Calculated properties

## omega-Ti
PET-OMat-S (machine-learned potential) results
elastic Debye temperature: 472.4 K
observed: Ti (P63/mmc): Debye temperature = 430 K (approximate value)